LAK on r2SCAN geometries predicts that an O atom (of a hydroxyl; neighbours Zn at 2.03 Å (which has 4 O), In at 2.22 Å (6 O), In at 2.41 Å (5 O); H at 0.980 Å; 0.98 Å from the defect) at interstitial H (charge +1; as a hydroxyl; nearest metals In at 2.4 Å, Zn at 2.4 Å, In at 2.7 Å, Zn at 2.7 Å and In at 2.7 Å) in amorphous In-Zn oxide (In:Zn = 1:1) (remark: such values missed their lab check; a learned potential made the glass) has a ¹⁷O quadrupolar coupling constant C_Q of -5.09 MHz and an electric field gradient asymmetry parameter of 0.36. LAK on r2SCAN geometries predicts that an O atom (bonded to 1 In, 2 Ga and 1 Zn; 3.09 Å from the defect) at interstitial H (charge -1; as a hydroxyl; nearest metals Ga at 2.3 Å, In at 2.7 Å, Zn at 2.7 Å, In at 2.9 Å and In at 3.0 Å) in amorphous oxide with a metal composition of In:Ga:Zn = 2:1:3 (remark: such values missed their lab check; a learned potential made the glass; the structure isn't a minimum in HSE06; it may ionize in a larger cell; metals trap two of the electrons, and in HSE06 such forms are almost never as stable as charge +1; the sign means little, as η is near 1) has a ¹⁷O quadrupolar coupling constant C_Q of -2.36 MHz. LAK on r2SCAN geometries predicts that an O atom (bonded to 2 In and 1 Ga; 3.25 Å from the defect) at an O vacancy (charge 0; the missing O was bonded to 1 In and 2 Ga; nearest metals In at 1.7 Å, Ga at 1.8 Å, Ga at 2.6 Å, Ga at 3.1 Å and In at 3.8 Å) in amorphous oxide with a metal composition of In:Ga:Zn = 3:2:1 (remark: such values missed their lab check; a learned potential made the glass) has a ¹⁷O quadrupolar coupling constant C_Q of 4.40 MHz. HSE06 on r2SCAN geometries predicts that an O atom (bonded to 2 Ga and 1 Zn; 3.25 Å from the defect) at interstitial H (charge +1; as a hydroxyl; nearest metals Ga at 2.5 Å, Ga at 2.6 Å, Ga at 2.6 Å, Ga at 2.7 Å and Ga at 3.3 Å) in amorphous Ga-Zn oxide (Ga:Zn = 5:1) (remark: such values missed their lab check; a learned potential made the glass; includes a lasting rearrangement of the glass) has a ¹⁷O quadrupolar coupling constant C_Q of 6.27 MHz. LAK on r2SCAN geometries gives an O atom (bonded to 2 In and 1 Ga; 3.29 Å from the defect) at an O vacancy (charge 0; the missing O was bonded to 1 In and 2 Ga; nearest metals Ga at 1.6 Å, In at 1.7 Å, Ga at 2.8 Å, Ga at 3.2 Å and Ga at 3.6 Å) in amorphous In-Ga-Zn oxide (In:Ga:Zn = 2:3:1) (remark: such values missed their lab check; a learned potential made the glass; includes a lasting rearrangement of the glass) a ¹⁷O quadrupolar coupling constant C_Q of 4.34 MHz. r²SCAN predicts that an O atom (bonded to 3 In; to 3 In and 1 Ga without the defect; 2.27 Å from the defect) at an O vacancy (charge +2; the missing O was bonded to 4 In; nearest metals In at 2.1 Å, In at 2.2 Å, In at 2.4 Å, In at 2.7 Å and In at 3.2 Å) in non-crystalline In-Ga oxide of metal composition In:Ga = 2:1 (remark: such values missed their lab check; a learned potential made the glass) has a ¹⁷O quadrupolar coupling constant C_Q of 3.38 MHz and an electric field gradient asymmetry parameter of 0.75. r²SCAN gives an O atom (bonded to 3 Ga; 3.35 Å from the defect) at an O vacancy holding one H (charge +1; as H on metal; the missing O was bonded to 1 In and 2 Ga; nearest metals Ga at 2.1 Å, In at 2.5 Å, Ga at 2.6 Å, Ga at 3.2 Å and Ga at 3.4 Å) in amorphous In-Ga-Zn oxide (In:Ga:Zn = 1:4:1) (remark: such values missed their lab check; a learned potential made the glass) a ¹⁷O quadrupolar coupling constant C_Q of 4.40 MHz and an electric field gradient asymmetry parameter of 0.80. r²SCAN predicts that an O atom (bonded to 2 In and 2 Zn; 3.66 Å from the defect) at interstitial H (charge +1; as a hydroxyl; nearest metals Zn at 2.4 Å, In at 2.5 Å, Zn at 2.5 Å, In at 2.9 Å and Zn at 3.1 Å) in non-crystalline In-Zn oxide of metal composition In:Zn = 2:1 (remark: such values missed their lab check; a learned potential made the glass) has a ¹⁷O quadrupolar coupling constant C_Q of 2.44 MHz and an electric field gradient asymmetry parameter of 0.12. HSE06 on r2SCAN geometries gives an O atom (bonded to 1 In, 1 Ga and 1 Zn; to 1 In, 1 Ga and 2 Zn without the defect; 2.48 Å from the defect) at an O vacancy (charge 0; the missing O was bonded to 2 In and 2 Zn; nearest metals Zn at 1.4 Å, In at 1.8 Å, Zn at 2.3 Å, In at 3.1 Å and Zn at 3.2 Å) in amorphous oxide with a metal composition of In:Ga:Zn = 1:3:2 (remark: such values missed their lab check; a learned potential made the glass; the sign means little, as η is near 1) a ¹⁷O quadrupolar coupling constant C_Q of -3.89 MHz. LAK on r2SCAN geometries predicts that an O atom (bonded to 1 Ga and 2 Zn; 3.05 Å from the defect) at an O vacancy (charge +2; the missing O was bonded to 1 Ga and 3 Zn; nearest metals Ga at 2.2 Å, Zn at 2.7 Å, Zn at 2.8 Å, Zn at 2.8 Å and Zn at 3.1 Å) in non-crystalline Ga-Zn oxide of metal composition Ga:Zn = 1:1 (remark: such values missed their lab check; a learned potential made the glass; includes a lasting rearrangement of the glass) has a ¹⁷O quadrupolar coupling constant C_Q of 6.20 MHz. r²SCAN gives an O atom (bonded to 1 In, 1 Ga and 1 Zn; 3.04 Å from the defect) at an O vacancy (charge 0; the missing O was bonded to 4 In; nearest metals In at 1.8 Å, In at 1.9 Å, In at 1.9 Å, In at 3.6 Å and In at 3.7 Å) in amorphous In-Ga-Zn oxide (In:Ga:Zn = 5:1:3) (remark: such values missed their lab check; a learned potential made the glass) a ¹⁷O quadrupolar coupling constant C_Q of -4.85 MHz and an electric field gradient asymmetry parameter of 0.83. HSE06 on r2SCAN geometries predicts that an O atom (bonded to 3 In; to 4 In without the defect; 3.06 Å from the defect) at interstitial H (charge -1; as a hydroxyl; nearest metals In at 2.6 Å, In at 2.6 Å, In at 2.7 Å, In at 2.7 Å and In at 3.1 Å) in non-crystalline In-Ga oxide of metal composition In:Ga = 3:1 (remark: such values missed their lab check; a learned potential made the glass; metals trap two of the electrons, and in HSE06 such forms are almost never as stable as charge +1; includes a lasting rearrangement of the glass) has a ¹⁷O quadrupolar coupling constant C_Q of 5.49 MHz. LAK on r2SCAN geometries predicts that an O atom (bonded to 1 Ga and 3 Zn; 3.25 Å from the defect) at an O vacancy holding one H (charge +1; as H on metal; the missing O was bonded to 4 Zn; nearest metals Zn at 1.8 Å, Zn at 1.9 Å, Zn at 2.6 Å, Zn at 2.7 Å and Zn at 3.1 Å) in amorphous Ga-Zn oxide (Ga:Zn = 1:5) (remark: such values missed their lab check; a learned potential made the glass; the sign means little, as η is near 1) has a ¹⁷O quadrupolar coupling constant C_Q of -2.69 MHz. LAK on r2SCAN geometries predicts that an O atom (bonded to 1 In and 3 Zn; 3.25 Å from the defect) at interstitial H (charge +1; as a hydroxyl; nearest metals In at 2.5 Å, Zn at 2.5 Å, Zn at 2.6 Å, Zn at 2.8 Å and Zn at 2.8 Å) in amorphous In-Zn oxide (In:Zn = 1:5) (remark: such values missed their lab check; a learned potential made the glass; includes a lasting rearrangement of the glass) has a ¹⁷O quadrupolar coupling constant C_Q of -3.21 MHz. r²SCAN gives an O atom (bonded to 3 Ga at 1.86 to 1.97 Å) in non-crystalline In-Ga oxide of metal composition In:Ga = 1:1 (pristine, quenched model 6) (remark: such values missed their lab check; a learned potential made the glass) a ¹⁷O quadrupolar coupling constant C_Q of 5.22 MHz and an electric field gradient asymmetry parameter of 0.39. HSE06 on r2SCAN geometries gives an O atom (bonded to 1 Ga and 3 Zn; 3.26 Å from the defect) at interstitial H (charge -1; as H on metal; nearest metals In at 1.8 Å, Zn at 1.9 Å, Zn at 2.5 Å, Zn at 3.0 Å and Zn at 3.0 Å) in amorphous oxide with a metal composition of In:Ga:Zn = 1:3:6 (remark: such values missed their lab check; a learned potential made the glass; usually not the lowest form at this charge) a ¹⁷O quadrupolar coupling constant C_Q of -1.98 MHz. LAK on r2SCAN geometries predicts that an O atom (bonded to 2 Ga and 1 Zn; 3.35 Å from the defect) at an O vacancy holding one H (charge -1; as H on metal; the missing O was bonded to 1 Ga and 2 Zn; nearest metals Ga at 1.6 Å, Zn at 1.7 Å, Zn at 2.3 Å, Zn at 3.1 Å and Zn at 3.2 Å) in amorphous oxide with a metal composition of In:Ga:Zn = 1:1:4 (remark: such values missed their lab check; a learned potential made the glass; metals trap two of the electrons, and in HSE06 such forms are almost never as stable as charge +1) has a ¹⁷O quadrupolar coupling constant C_Q of 2.44 MHz. r²SCAN gives an O atom (bonded to 3 Ga; to 4 Ga without the defect; 3.06 Å from the defect) at an O vacancy (charge 0; the missing O was bonded to 1 In and 2 Ga; nearest metals Ga at 1.6 Å, Ga at 2.1 Å, In at 2.2 Å, Ga at 3.0 Å and Ga at 3.3 Å) in amorphous In-Ga oxide (In:Ga = 1:5) (remark: such values missed their lab check; a learned potential made the glass) a ¹⁷O quadrupolar coupling constant C_Q of 2.88 MHz and an electric field gradient asymmetry parameter of 0.58. LAK on r2SCAN geometries gives an O atom (bonded to 2 In and 2 Zn; 2.86 Å from the defect) at an O vacancy holding two H (charge 0; as two H on metals; the missing O was bonded to 2 In and 2 Zn; nearest metals In at 2.1 Å, Zn at 2.2 Å, Zn at 2.4 Å, In at 2.8 Å and Zn at 3.0 Å) in non-crystalline In-Zn oxide of metal composition In:Zn = 1:2 (remark: such values missed their lab check; a learned potential made the glass; includes a lasting rearrangement of the glass; the sign means little, as η is near 1) a ¹⁷O quadrupolar coupling constant C_Q of 1.87 MHz. r²SCAN predicts that an O atom (bonded to 3 Ga; to 2 Ga without the defect; 3.02 Å from the defect) at interstitial H (charge +1; as a hydroxyl; nearest metals Ga at 2.4 Å, Ga at 2.5 Å, Ga at 2.8 Å, Ga at 3.0 Å and Ga at 3.1 Å) in amorphous Ga2O3 (remark: such values missed their lab check; a learned potential made the glass; includes a lasting rearrangement of the glass) has a ¹⁷O quadrupolar coupling constant C_Q of 5.77 MHz and an electric field gradient asymmetry parameter of 0.49. r²SCAN gives an O atom (bonded to 1 Ga and 2 Zn at 1.79 to 1.97 Å) in amorphous Ga-Zn oxide (Ga:Zn = 1:2) (defect-free, quenched sample 5) (remark: such values missed their lab check; a learned potential made the glass) a ¹⁷O quadrupolar coupling constant C_Q of 5.52 MHz and an electric field gradient asymmetry parameter of 0.25. HSE06 on r2SCAN geometries gives an O atom (bonded to 4 In at 2.12 to 2.21 Å) in amorphous oxide with a metal composition of In:Ga:Zn = 10:1:1 (pristine, quenched model 6) (remark: such values missed their lab check; a learned potential made the glass) a ¹⁷O quadrupolar coupling constant C_Q of 2.15 MHz. LAK on r2SCAN geometries gives an O atom (bonded to 2 In and 1 Ga; 3.33 Å from the defect) at an O vacancy (charge +2; the missing O was bonded to 1 In and 2 Ga; nearest metals In at 2.4 Å, Ga at 2.5 Å, Ga at 2.6 Å, Ga at 2.8 Å and Ga at 3.2 Å) in non-crystalline In-Ga oxide of metal composition In:Ga = 1:2 (remark: such values missed their lab check; a learned potential made the glass; includes a lasting rearrangement of the glass) a ¹⁷O quadrupolar coupling constant C_Q of 4.19 MHz. r²SCAN gives an O atom (bonded to 3 In; 2.80 Å from the defect) at interstitial H (charge -1; as a hydroxyl; nearest metals In at 2.6 Å, In at 2.7 Å, In at 2.7 Å, In at 2.9 Å and In at 3.5 Å) in a-In2O3 (remark: such values missed their lab check; a learned potential made the glass; it may ionize in a larger cell; metals trap two of the electrons, and in HSE06 such forms are almost never as stable as charge +1; includes a lasting rearrangement of the glass) a ¹⁷O quadrupolar coupling constant C_Q of -4.37 MHz and an electric field gradient asymmetry parameter of 0.77.